Simulation summary

rhombohedral W2MoSi5C8 (R3m, No. 160), substitutional N on the C site (NC) (site 7 of 8), 12.5% N-doped by DFT-r2SCAN => lattice constant a 3.068 Å, lattice constant c 65.50 Å, mean distance from the doped site to its 4 nearest neighbours 2.038 Å, change in volume per atom -1.537 %
In4GaP4Sb (Cm), Se substituting for P (site 2 of 4), 1 in 12 by DFT-r2SCAN => lattice constant a 7.364 Å, lattice constant b 4.226 Å, lattice constant c 17.44 Å, mean distance from the doped site to its 4 nearest neighbours 2.699 Å, change in volume per atom 1.867 %
tetragonal YPd6Sb (P4/mmm, No. 123), substitutional Pb on the Sb site (PbSb), sublattice concentration 1/4 by DFT-r2SCAN => lattice constant a 5.720 Å, lattice constant c 4.107 Å, mean distance from the doped site to its 12 nearest neighbours 2.899 Å, change in volume per atom 0.585 %
tetragonal TiPd7 (I4/mmm, No. 139) by DFT-r2SCAN => lattice constant a 3.900 Å, lattice constant c 15.63 Å, density 11.08 g/cm³, mean distance to the nearest neighbour 2.724 Å, mean distance from Ti to its 12 nearest neighbours 2.728 Å
monoclinic MgAl2GeO6 (C2/c, No. 15), substitutional In on the Mg site (InMg), sublattice concentration 1/4 by DFT-HSE06 => lattice constant a 8.789 Å, lattice constant b 10.46 Å, lattice constant c 5.632 Å, mean distance from the doped site to its 6 nearest neighbours 2.459 Å, change in volume per atom 3.910 %
TiWN2 (P3m1) by DFT-r2SCAN => lattice constant a 3.071 Å, lattice constant c 11.64 Å
B8 aluminum monophosphide, substitutional Sn on the P site (SnP), sublattice concentration 1/18 by DFT-r2SCAN => lattice constant a 3.610 Å, lattice constant c 5.798 Å, mean distance from the doped site to its 6 nearest neighbours 2.756 Å, change in volume per atom 2.673 %
Nb5Ru6Pd (Immm) by DFT-r2SCAN => lattice constant a 4.324 Å, lattice constant b 6.736 Å, lattice constant c 12.82 Å, density 10.47 g/cm³, mean distance to the nearest neighbour 2.656 Å, shortest distance between two atoms 2.625 Å
zinc aluminate spinel (Fd-3m, No. 227), substitutional Rh on the Al site (RhAl), sublattice concentration 1/8 by DFT-r2SCAN => lattice constant a 8.136 Å, mean distance from the doped site to its 6 nearest neighbours 2.041 Å, change in volume per atom 2.043 %
rhombohedral YPt3Ga3 (R-3, No. 148), substitutional Gd on the Y site (GdY), sublattice concentration 1/4 by DFT-PBEsol => lattice constant a 6.791 Å, lattice constant c 18.12 Å, mean distance from the doped site to its 12 nearest neighbours 2.995 Å, change in volume per atom 0.295 %
Li2ReO3 (R-3c), V substituting for Re, 1 in 8 by DFT-r2SCAN => lattice constant a 4.967 Å, lattice constant c 14.77 Å, mean distance from the doped site to its 6 nearest neighbours 2.034 Å, change in volume per atom -1.131 %
InGaN2 (Pm), Si substituting for Ga (site 2 of 3), 1 in 6 by DFT-r2SCAN => lattice constant a 5.832 Å, lattice constant b 3.332 Å, lattice constant c 8.215 Å, mean distance from the doped site to its 4 nearest neighbours 1.798 Å, change in volume per atom -0.926 %
ZrNb2Mo2, thin (001)-oriented layer, ~9 Å thick, indexed on the ordered crystal's axes by DFT-PBEsol => lattice constant a 3.242 Å, lattice constant b 22.80 Å, mean distance to the nearest neighbour 2.703 Å, height between the outermost atoms 7.062 Å
tetragonal MnPtNi2N (P4/mmm, No. 123), substitutional Cd on the Mn site (CdMn), sublattice concentration 1/8 by DFT-r2SCAN => lattice constant a 3.792 Å, lattice constant c 7.946 Å, mean distance from the doped site to its 2 nearest neighbours 2.248 Å, change in volume per atom 1.592 %
Ti2Ga (Cmcm), Hf substituting for Ti (next to 6 Ga and 6 Ti), 4.17% Hf by DFT-r2SCAN => lattice constant a 3.044 Å, lattice constant b 14.00 Å, lattice constant c 4.571 Å, mean distance from the doped site to its 12 nearest neighbours 2.916 Å, change in volume per atom 0.865 %
Sc6Al2O (Fm-3m), S substituting for O, 1 in 4 by DFT-r2SCAN => lattice constant a 8.919 Å, mean distance from the doped site to its 6 nearest neighbours 2.389 Å, change in volume per atom 3.114 %